{"formula": "AgBS2", "sg": "P21", "xc": "r2SCAN", "mean Ag on-site force constant [N/m]": 47, "mean B on-site force constant [N/m]": 279, "mean S on-site force constant [N/m]": 202}
{"formula": "PrZr2F11", "sg": "Ibam", "xc": "r2SCAN", "mean Pr on-site force constant [N/m]": 243, "mean Zr on-site force constant [N/m]": 469, "mean F on-site force constant [N/m]": 120}
{"formula": "C2H3KS3", "sg": "P21/c", "xc": "r2SCAN+rVV10", "mean K on-site force constant [N/m]": 31, "mean C on-site force constant [N/m]": 569, "mean H on-site force constant [N/m]": 221, "mean S on-site force constant [N/m]": 221}
{"formula": "Sr2YAg5S6", "sg": "C2/m", "xc": "r2SCAN", "mean Ag on-site force constant [N/m]": 56, "mean Sr on-site force constant [N/m]": 65, "mean Y on-site force constant [N/m]": 112, "mean S on-site force constant [N/m]": 95}
{"formula": "Mg2In2Se4S", "sg": "P-3m1", "xc": "r2SCAN+rVV10", "mean Mg on-site force constant [N/m]": 67, "mean In on-site force constant [N/m]": 154, "mean Se on-site force constant [N/m]": 120, "mean S on-site force constant [N/m]": 66}
{"formula": "BiAlTeO6", "sg": "P312", "xc": "r2SCAN", "mean Bi on-site force constant [N/m]": 145, "mean Al on-site force constant [N/m]": 307, "mean Te on-site force constant [N/m]": 767, "mean O on-site force constant [N/m]": 234}
{"formula": "TbAl", "sg": "Pbcm", "xc": "r2SCAN", "mean Tb on-site force constant [N/m]": 85, "mean Al on-site force constant [N/m]": 92}
{"formula": "Ca3YAs3", "sg": "P2_13", "xc": "r2SCAN", "mean Ca on-site force constant [N/m]": 78, "mean Y on-site force constant [N/m]": 100, "mean As on-site force constant [N/m]": 95}
{"formula": "Ca2NiTe4O10Cl2", "sg": "P-1", "xc": "r2SCAN+U", "mean Ca on-site force constant [N/m]": 115, "mean Ni on-site force constant [N/m]": 188, "mean Te on-site force constant [N/m]": 451, "mean Cl on-site force constant [N/m]": 43, "mean O on-site force constant [N/m]": 217}
{"formula": "NaCl-type GdTe", "xc": "r2SCAN+rVV10", "mean Gd on-site force constant [N/m]": 80, "mean Te on-site force constant [N/m]": 116}
{"formula": "Cs3Mo2O6F3", "sg": "P63/mmc", "xc": "r2SCAN", "mean Cs on-site force constant [N/m]": 33, "mean Mo on-site force constant [N/m]": 901, "mean O on-site force constant [N/m]": 266, "mean F on-site force constant [N/m]": 109}
{"formula": "NaTlO2", "sg": "R-3m", "xc": "r2SCAN", "mean Na on-site force constant [N/m]": 51, "mean Tl on-site force constant [N/m]": 208, "mean O on-site force constant [N/m]": 114}
{"formula": "SrFeIrO6", "sg": "P312", "xc": "r2SCAN+U", "mean Sr on-site force constant [N/m]": 92, "mean Fe on-site force constant [N/m]": 316, "mean Ir on-site force constant [N/m]": 691, "mean O on-site force constant [N/m]": 200}
{"formula": "Fe3Co", "sg": "Cmmm", "xc": "r2SCAN", "mean Fe on-site force constant [N/m]": 192, "mean Co on-site force constant [N/m]": 194}
{"formula": "alpha-OsP4", "sg": "P21/c", "xc": "r2SCAN", "mean Os on-site force constant [N/m]": 329, "mean P on-site force constant [N/m]": 274}
{"formula": "SrSc2O4", "sg": "Cmcm", "xc": "r2SCAN", "mean Sr on-site force constant [N/m]": 156, "mean Sc on-site force constant [N/m]": 246, "mean O on-site force constant [N/m]": 164}
{"formula": "α-Co2SiO4", "xc": "r2SCAN+U", "mean Co on-site force constant [N/m]": 173, "mean Si on-site force constant [N/m]": 704, "mean O on-site force constant [N/m]": 278}
{"formula": "LaGaOS2", "sg": "Pca2_1", "xc": "r2SCAN", "mean La on-site force constant [N/m]": 169, "mean Ga on-site force constant [N/m]": 192, "mean O on-site force constant [N/m]": 130, "mean S on-site force constant [N/m]": 139}
{"formula": "Dy2CuB8O16", "sg": "P2_1/c", "xc": "r2SCAN", "mean Dy on-site force constant [N/m]": 227, "mean Cu on-site force constant [N/m]": 220, "mean B on-site force constant [N/m]": 601, "mean O on-site force constant [N/m]": 403}
{"formula": "SrLaCrO4", "sg": "I4mm", "xc": "r2SCAN+U", "mean Sr on-site force constant [N/m]": 130, "mean La on-site force constant [N/m]": 183, "mean Cr on-site force constant [N/m]": 393, "mean O on-site force constant [N/m]": 167}
{"formula": "BaSi2O5", "sg": "Pnma", "xc": "r2SCAN", "mean Ba on-site force constant [N/m]": 88, "mean Si on-site force constant [N/m]": 772, "mean O on-site force constant [N/m]": 345}
{"formula": "BaIn2F8", "sg": "C2/m", "xc": "r2SCAN", "mean Ba on-site force constant [N/m]": 111, "mean In on-site force constant [N/m]": 261, "mean F on-site force constant [N/m]": 109}
{"formula": "Y3RhO6", "sg": "R-3", "xc": "r2SCAN", "mean Y on-site force constant [N/m]": 248, "mean Rh on-site force constant [N/m]": 435, "mean O on-site force constant [N/m]": 182}
{"formula": "LaGaSe2", "sg": "Cm", "xc": "r2SCAN+rVV10", "mean La on-site force constant [N/m]": 120, "mean Ga on-site force constant [N/m]": 87, "mean Se on-site force constant [N/m]": 93}
{"formula": "Ra2PbO4", "sg": "I4/mmm", "xc": "r2SCAN", "mean Ra on-site force constant [N/m]": 90, "mean Pb on-site force constant [N/m]": 336, "mean O on-site force constant [N/m]": 106}
{"formula": "MgIrTaO6", "sg": "P4_2nm", "xc": "r2SCAN", "mean Mg on-site force constant [N/m]": 158, "mean Ir on-site force constant [N/m]": 686, "mean Ta on-site force constant [N/m]": 358, "mean O on-site force constant [N/m]": 234}
{"formula": "SrBiCuOSe2", "sg": "P2_1/m", "xc": "r2SCAN", "mean Sr on-site force constant [N/m]": 85, "mean Bi on-site force constant [N/m]": 156, "mean Cu on-site force constant [N/m]": 38, "mean O on-site force constant [N/m]": 147, "mean Se on-site force constant [N/m]": 82}
{"formula": "Ag3TaS4", "sg": "Pmn2_1", "xc": "r2SCAN", "mean Ag on-site force constant [N/m]": 43, "mean Ta on-site force constant [N/m]": 393, "mean S on-site force constant [N/m]": 143}
{"formula": "Zr3Te", "sg": "I-4", "xc": "r2SCAN", "mean Zr on-site force constant [N/m]": 125, "mean Te on-site force constant [N/m]": 168}
{"formula": "Ac2GeCl2", "sg": "P-3m1", "xc": "r2SCAN+rVV10", "mean Ac on-site force constant [N/m]": 93, "mean Ge on-site force constant [N/m]": 85, "mean Cl on-site force constant [N/m]": 55}
{"formula": "double perovskite Sr2ZnWO6", "sg": "P2_1/c", "xc": "r2SCAN", "mean Sr on-site force constant [N/m]": 103, "mean Zn on-site force constant [N/m]": 131, "mean W on-site force constant [N/m]": 630, "mean O on-site force constant [N/m]": 199}
{"formula": "InGa4Sb5", "sg": "R3m", "xc": "r2SCAN+rVV10", "mean In on-site force constant [N/m]": 136, "mean Ga on-site force constant [N/m]": 125, "mean Sb on-site force constant [N/m]": 148}